Relaxed structures from a DFT study of Sb on Se's site in MgZn3Se4 (P-43m)

They can include metastable forms and reference structures, such as a clean host or a free molecule. Learned potentials proposed many of the starting structures, and made any amorphous part.

A periodic cell (Mg6SbSe23Zn18, charge +1), relaxed in HSE06 with forces of up to 0.11 eV/Å left:
48
Lattice="-5.7376 -5.7376 5.7376 -5.7376 5.7376 5.7376 -5.7376 0 -11.4751" pbc="T T T"
Se -7.241 -1.473 -9.903
Se -7.418 1.415 -7.059
Zn -8.489 -2.72 -5.755
Mg -5.609 0.082 -5.846
Zn -8.737 2.911 -5.615
Se -6.988 -1.392 -4.344
Se -10.054 1.418 -4.212
Sb -9.846 -3.83 -3.807
Zn -12.154 -2.969 -2.977
Zn -8.48 -0.03 -2.989
Zn -2.865 -0.002 -2.898
Zn -5.731 2.84 -2.919
Zn -11.455 2.858 -2.807
Se -9.874 -1.857 -1.868
Se -4.235 -1.474 -1.492
Se -7.178 1.426 -1.51
Se -9.929 4.231 -1.458
Se -12.919 1.453 -1.416
Se -15.822 -1.371 -1.34
Mg -11.431 -0.165 -0.152
Zn -8.454 -2.95 -0.036
Mg -5.704 -0.005 -0.031
Mg -0.246 -0.003 0.013
Zn -8.563 2.807 -0.005
Se -10 1.346 1.346
Se -9.945 -4.235 1.421
Se -12.916 -1.464 1.432
Se -7.202 -1.437 1.424
Se -4.324 1.501 1.487
Se -7.202 4.247 1.47
Zn -8.604 -0.003 2.849
Zn -11.363 2.828 2.791
Zn -5.777 -2.828 2.86
Zn -2.994 -0.008 2.885
Zn -5.771 2.896 2.932
Zn -14.179 -0.031 3.007
Se -10.043 -1.462 4.208
Se -7.258 -4.208 4.269
Se -4.319 -1.468 4.296
Se -12.719 1.44 4.312
Se -7.226 1.459 4.293
Zn -8.726 -2.85 5.701
Mg -11.388 -0.063 5.813
Mg -5.769 -0.005 5.759
Zn -8.606 2.877 5.754
Se -7.444 -1.321 7.159
Se -10.037 1.524 7.235
Zn -8.719 0.112 8.705

A periodic cell (Mg6SbSe23Zn18, charge +5), relaxed in DD-RSH-CAM with forces of up to 0.17 eV/Å left:
48
Lattice="-5.7376 -5.7376 5.7376 -5.7376 5.7376 5.7376 -5.7376 0 -11.4751" pbc="T T T"
Se -7.201 -1.477 -9.944
Sb -5.516 0.378 -9.341
Se -7.075 1.367 -7.46
Zn -8.284 -2.557 -6.012
Mg -5.683 0.036 -5.696
Zn -8.847 3.192 -5.46
Se -7.128 -1.421 -4.259
Se -9.929 1.415 -4.314
Zn -8.507 0.069 -2.858
Zn -2.855 0.288 -2.926
Zn -11.454 2.63 -2.914
Zn -11.802 -2.254 -2.552
Se -10.088 4.544 -1.846
Se -9.873 -1.428 -1.485
Se -4.152 -1.329 -1.495
Se -7.143 1.568 -1.477
Se -7.033 -4.169 -1.409
Se -15.781 -1.323 -1.37
Se -12.882 1.412 -1.409
Zn -8.526 -2.833 0.035
Mg -5.765 -0.023 -0.049
Mg -11.253 0.086 -0.007
Zn -8.164 2.663 0.397
Se -12.719 -1.478 1.345
Se -4.251 1.432 1.343
Se -10.004 -4.191 1.388
Se -7.16 -1.428 1.487
Se -9.923 1.523 1.515
Se -7.063 4.407 1.63
Zn -3.17 -0.062 2.849
Zn -5.438 2.874 2.794
Zn -5.812 -2.876 2.907
Zn -11.321 -2.83 2.917
Zn -8.528 0.025 2.892
Zn -11.35 2.954 2.852
Zn -13.666 -0.249 3.132
Se -9.933 -1.392 4.309
Se -7.082 1.619 4.25
Se -7.073 -4.335 4.413
Se -4.367 -1.484 4.363
Mg -6.842 4.618 4.677
Zn -8.945 2.559 5.462
Zn -8.573 -2.896 5.676
Mg -11.367 0.033 5.805
Mg -5.774 0.072 5.757
Se -7.306 -1.351 7.15
Se -10.011 1.542 7.289
Zn -8.646 0.077 8.631

A periodic cell (Mg6SbSe23Zn18, charge +4, net moment 1 μB), relaxed in DD-RSH-CAM with forces of up to 0.18 eV/Å left:
48
Lattice="-5.7376 -5.7376 5.7376 -5.7376 5.7376 5.7376 -5.7376 0 -11.4751" pbc="T T T"
Zn -8.597 0.056 -8.599
Se -7.202 1.464 -7.179
Zn -8.282 -2.505 -6.014
Mg -11.412 0.017 -5.674
Mg -5.735 0.035 -5.672
Zn -8.562 2.834 -5.637
Se -12.712 4.423 -4.325
Se -7.179 -1.43 -4.198
Se -9.978 1.465 -4.247
Zn -2.994 0.3 -2.955
Zn -14.335 0.081 -2.837
Zn -8.562 0.087 -2.82
Zn -11.371 2.831 -2.829
Zn -11.771 -2.499 -2.548
Se -7.2 -4.248 -1.463
Se -9.959 -1.409 -1.462
Se -4.176 -1.409 -1.496
Se -12.892 1.472 -1.44
Se -7.151 1.511 -1.403
Se -10.032 4.277 -1.367
Se -15.787 -1.295 -1.224
Zn -8.572 -2.82 -0.002
Mg -5.732 -0.045 -0.021
Mg -11.372 0.061 0.046
Zn -8.585 2.865 0.057
Sb -16.416 0.232 0.803
Se -10.091 -4.12 1.399
Se -12.875 -1.428 1.428
Se -4.185 1.408 1.367
Se -7.172 -1.449 1.487
Se -9.944 1.483 1.519
Se -7.201 4.369 1.576
Zn -5.882 2.554 2.496
Zn -5.801 -2.874 2.905
Zn -11.468 -2.799 2.938
Zn -8.591 -0.018 2.879
Zn -11.439 2.839 2.852
Zn -14.14 -0.245 3.085
Se -4.292 -1.424 4.238
Se -9.977 -1.42 4.32
Se -7.13 1.534 4.329
Se -7.124 -4.37 4.359
Mg -6.995 4.483 4.411
Zn -8.892 2.625 5.637
Zn -8.57 -2.863 5.685
Mg -11.477 0.013 5.739
Se -7.254 -1.403 7.19
Se -10.075 1.447 7.286

A periodic cell (Mg6SbSe23Zn18, charge +3), relaxed in DD-RSH-CAM with forces of up to 0.10 eV/Å left:
48
Lattice="-5.7376 -5.7376 5.7376 -5.7376 5.7376 5.7376 -5.7376 0 -11.4751" pbc="T T T"
Se -6.778 -1.129 -9.985
Zn -8.547 0.058 -8.612
Se -7.213 1.48 -7.152
Zn -8.344 -2.552 -6.028
Mg -11.384 -0.009 -5.652
Mg -5.736 -0.012 -5.708
Zn -8.523 2.904 -5.6
Sb -10.504 -5.202 -4.776
Se -9.966 1.49 -4.254
Se -7.213 -1.454 -4.23
Zn -3.013 0.24 -2.993
Zn -14.35 0.098 -2.823
Zn -8.568 0.082 -2.839
Zn -11.315 2.898 -2.806
Zn -11.768 -2.532 -2.583
Se -7.279 -4.325 -1.536
Se -9.969 -1.417 -1.484
Se -4.216 -1.432 -1.516
Se -12.864 1.493 -1.468
Se -7.137 1.466 -1.396
Se -9.952 4.237 -1.3
Se -15.703 -1.122 -1.058
Zn -8.579 -2.872 -0.053
Mg -5.728 -0.077 -0.004
Mg -11.389 0.038 0.046
Zn -8.553 2.82 0.088
Se -10.106 -4.159 1.369
Se -4.196 1.4 1.387
Se -12.798 -1.459 1.493
Se -7.204 -1.477 1.463
Se -9.954 1.458 1.539
Se -7.181 4.336 1.606
Zn -5.903 2.53 2.531
Zn -14.401 -0.182 2.817
Zn -5.815 -2.891 2.881
Zn -8.603 -0.058 2.881
Zn -11.509 2.799 2.853
Zn -11.436 -2.845 2.954
Se -4.297 -1.418 4.195
Se -7.234 -4.34 4.259
Se -9.984 -1.433 4.344
Se -7.114 1.502 4.36
Mg -6.85 4.622 4.587
Zn -8.983 2.533 5.509
Zn -8.575 -2.875 5.7
Mg -11.558 -0.013 5.699
Se -7.271 -1.394 7.197
Se -10.106 1.416 7.246

A periodic cell (Mg6SbSe23Zn18, charge +2, net moment 1 μB), relaxed in DD-RSH-CAM:
48
Lattice="-5.7376 -5.7376 5.7376 -5.7376 5.7376 5.7376 -5.7376 0 -11.4751" pbc="T T T"
Se -7.209 -1.453 -9.986
Se -7.238 1.465 -7.179
Zn -8.549 -2.797 -5.945
Mg -11.413 0.035 -5.702
Mg -5.769 -0.022 -5.719
Zn -8.472 2.885 -5.573
Sb -9.896 -4.839 -4.85
Se -7.237 -1.5 -4.293
Se -9.951 1.485 -4.276
Zn -5.743 -2.867 -2.875
Zn -8.548 0.031 -2.883
Zn -2.999 0.132 -2.879
Zn -11.343 2.943 -2.913
Zn -14.254 0.182 -2.849
Zn -5.663 2.841 -2.781
Zn -11.768 -2.554 -2.569
Se -7.217 -4.27 -1.479
Se -9.951 -1.455 -1.48
Se -12.748 1.531 -1.506
Se -4.244 -1.462 -1.447
Se -7.178 1.472 -1.417
Se -9.985 4.271 -1.372
Se -15.518 -0.987 -0.977
Zn -8.583 -2.878 0.016
Mg -11.363 0.048 0.021
Mg -5.742 -0.041 -0.012
Zn -8.589 2.864 0.052
Se -10.066 -4.245 1.412
Se -4.271 1.466 1.435
Se -12.746 -1.459 1.514
Se -7.216 -1.438 1.482
Se -9.96 1.484 1.527
Se -7.2 4.366 1.555
Zn -6.041 2.542 2.578
Zn -2.891 0.033 2.85
Zn -5.775 -2.839 2.884
Zn -14.264 -0.161 2.948
Zn -8.602 0.005 2.921
Se -4.308 -1.392 4.226
Se -7.234 -4.242 4.295
Se -9.989 -1.436 4.33
Se -7.208 1.526 4.402
Mg -6.564 4.922 4.911
Mg -11.497 0.012 5.718
Zn -8.615 -2.835 5.763
Zn -8.74 2.855 5.896
Se -7.233 -1.387 7.202
Se -10.099 1.426 7.269

A periodic cell (Mg6SbSe23Zn18, charge +1, net moment 2 μB), relaxed in DD-RSH-CAM:
48
Lattice="-5.7376 -5.7376 5.7376 -5.7376 5.7376 5.7376 -5.7376 0 -11.4751" pbc="T T T"
Se -7.234 -1.472 -9.972
Se -10.029 -1.48 -7.177
Se -7.294 1.425 -7.12
Zn -8.376 -2.798 -5.921
Mg -5.723 0.029 -5.738
Zn -8.658 2.87 -5.701
Se -7.163 -1.445 -4.274
Se -10.017 1.434 -4.283
Sb -9.975 -4.16 -4.224
Zn -8.604 0.001 -2.87
Zn -2.87 -0.003 -2.885
Zn -5.702 2.831 -2.859
Zn -11.426 2.869 -2.917
Zn -11.704 -2.813 -2.736
Se -7.175 -4.23 -1.46
Se -10.019 -1.475 -1.481
Se -15.743 -1.449 -1.465
Se -4.262 -1.446 -1.453
Se -12.84 1.42 -1.544
Se -7.199 1.458 -1.469
Se -10.019 4.28 -1.457
Zn -8.616 -2.845 0.012
Mg -11.429 0.011 -0.009
Mg -5.743 0.003 -0.01
Zn -8.58 2.856 0.014
Se -9.995 -4.278 1.448
Se -12.868 -1.505 1.41
Se -7.201 -1.442 1.452
Se -9.999 1.463 1.456
Se -4.295 1.459 1.454
Se -7.186 4.286 1.457
Zn -5.744 -2.85 2.845
Zn -8.597 0.007 2.873
Zn -2.919 0.013 2.876
Zn -11.422 2.888 2.853
Zn -5.742 2.859 2.861
Zn -14.083 -0.212 3.036
Se -7.232 -4.221 4.255
Se -10.026 -1.446 4.265
Se -7.188 1.463 4.285
Mg -5.966 5.572 5.556
Zn -8.651 -2.849 5.744
Mg -11.468 0.002 5.739
Mg -5.752 -0.006 5.745
Zn -8.616 2.852 5.731
Se -7.252 -1.431 7.189
Se -10.039 1.477 7.191
Zn -8.637 0.039 8.588

A periodic cell (Mg6SbSe23Zn18, net moment 1 μB), relaxed in DD-RSH-CAM with forces of up to 0.11 eV/Å left:
48
Lattice="-5.7376 -5.7376 5.7376 -5.7376 5.7376 5.7376 -5.7376 0 -11.4751" pbc="T T T"
Se -7.209 -1.47 -9.987
Se -7.259 1.457 -7.144
Zn -8.541 -2.798 -5.887
Mg -5.719 0.014 -5.755
Mg -11.476 0.003 -5.734
Zn -8.622 2.875 -5.689
Se -7.174 -1.442 -4.293
Se -10.012 1.445 -4.273
Sb -9.927 -4.195 -4.195
Zn -5.736 -2.86 -2.872
Zn -8.597 -0.017 -2.87
Zn -2.87 -0.004 -2.892
Zn -5.704 2.823 -2.865
Zn -11.423 2.871 -2.874
Zn -11.658 -2.811 -2.829
Se -10.033 -1.461 -1.474
Se -4.265 -1.454 -1.462
Se -15.739 -1.45 -1.45
Se -7.188 1.442 -1.46
Se -12.877 1.459 -1.508
Se -7.173 -4.273 -1.446
Se -9.997 4.222 -1.396
Zn -8.605 -2.858 -0.023
Mg -11.471 0.001 0.006
Mg -5.729 -0.003 -0.005
Zn -8.586 2.822 0.035
Se -9.989 -4.282 1.438
Se -7.213 -1.439 1.443
Se -4.283 1.484 1.436
Se -12.868 -1.516 1.461
Se -10.018 1.447 1.481
Se -7.182 4.27 1.468
Zn -5.745 -2.827 2.846
Zn -2.878 0.049 2.846
Zn -14.265 -0.137 2.935
Zn -8.605 0.003 2.878
Zn -5.727 2.867 2.874
Se -7.229 -4.228 4.245
Se -4.293 -1.397 4.218
Se -10.028 -1.45 4.267
Se -7.192 1.47 4.283
Mg -5.9 5.64 5.608
Zn -8.628 -2.831 5.733
Mg -11.472 -0.001 5.745
Zn -8.612 2.863 5.739
Se -7.273 -1.386 7.184
Se -10.042 1.485 7.198
Zn -8.635 0.06 8.615

A periodic cell (Mg6SbSe23Zn18, charge -1), relaxed in DD-RSH-CAM:
48
Lattice="-5.7376 -5.7376 5.7376 -5.7376 5.7376 5.7376 -5.7376 0 -11.4751" pbc="T T T"
Se -7.229 1.488 -7.178
Zn -8.579 -2.823 -5.755
Mg -5.717 0.027 -5.791
Mg -11.465 -0.015 -5.732
Zn -8.612 2.872 -5.713
Sb -10.047 -4.303 -4.313
Se -7.14 -1.397 -4.283
Se -10.008 1.448 -4.277
Zn -5.759 -2.852 -2.862
Zn -8.598 -0.014 -2.865
Zn -2.883 -0.005 -2.91
Zn -5.708 2.836 -2.878
Zn -11.444 2.872 -2.882
Zn -11.486 -2.82 -2.849
Zn -14.36 0.036 -2.838
Se -4.263 -1.465 -1.465
Se -12.897 1.486 -1.488
Se -7.181 1.452 -1.455
Se -7.154 -4.273 -1.416
Se -10.021 -1.392 -1.406
Se -9.99 4.226 -1.417
Zn -8.595 -2.844 -0.025
Mg -11.512 0.03 0.035
Mg -5.728 -0.014 -0.013
Zn -8.61 2.824 0.023
Se -9.995 -4.274 1.422
Se -4.262 1.456 1.41
Se -12.895 -1.504 1.483
Se -7.194 -1.443 1.462
Se -10.026 1.457 1.5
Se -7.194 4.248 1.463
Zn -2.839 0.034 2.837
Zn -5.722 2.822 2.843
Zn -5.73 -2.839 2.887
Zn -14.323 -0.024 2.894
Zn -8.61 -0.007 2.88
Se -7.243 -4.267 4.217
Se -4.259 -1.395 4.229
Se -4.279 4.223 4.232
Se -10.016 -1.465 4.282
Se -7.194 1.448 4.28
Mg -5.836 5.643 5.63
Zn -8.576 -2.848 5.737
Zn -8.631 2.831 5.744
Mg -11.471 -0.016 5.758
Se -7.242 -1.399 7.208
Se -10.048 1.459 7.217
Se -7.235 4.224 7.188

A periodic cell (Mg6SbSe23Zn18, charge +1), relaxed in DD-RSH-CAM:
48
Lattice="-5.7376 -5.7376 5.7376 -5.7376 5.7376 5.7376 -5.7376 0 -11.4751" pbc="T T T"
Se -7.237 -1.465 -9.907
Se -7.416 1.407 -7.051
Mg -5.601 0.087 -5.852
Zn -8.478 -2.71 -5.758
Zn -8.743 2.905 -5.612
Se -6.967 -1.382 -4.35
Se -10.068 1.409 -4.211
Sb -9.864 -3.838 -3.813
Zn -12.173 -2.969 -2.978
Zn -8.481 -0.032 -2.993
Zn -2.864 0.003 -2.898
Zn -5.736 2.835 -2.92
Zn -11.46 2.859 -2.806
Se -9.882 -1.863 -1.874
Se -4.235 -1.469 -1.487
Se -7.178 1.418 -1.503
Se -9.931 4.234 -1.458
Se -12.915 1.443 -1.409
Se -15.827 -1.36 -1.329
Mg -11.431 -0.17 -0.156
Zn -8.453 -2.947 -0.039
Mg -5.7 -0.005 -0.033
Mg -0.245 0.002 0.017
Zn -8.56 2.808 -0.001
Se -10.003 1.332 1.333
Se -9.947 -4.236 1.414
Se -12.913 -1.464 1.422
Se -7.199 -1.423 1.415
Se -4.325 1.497 1.482
Se -7.194 4.255 1.469
Zn -11.358 2.824 2.788
Zn -5.786 -2.826 2.856
Zn -8.603 0 2.854
Zn -2.998 -0.01 2.888
Zn -5.764 2.9 2.935
Zn -14.163 -0.035 3.014
Se -10.055 -1.459 4.21
Se -7.253 -4.213 4.278
Se -4.33 -1.471 4.301
Se -12.703 1.437 4.324
Se -7.216 1.456 4.297
Zn -8.729 -2.847 5.697
Mg -11.383 -0.064 5.819
Mg -5.77 -0.01 5.759
Zn -8.604 2.876 5.755
Se -7.447 -1.311 7.152
Se -10.045 1.525 7.232
Zn -8.723 0.118 8.704
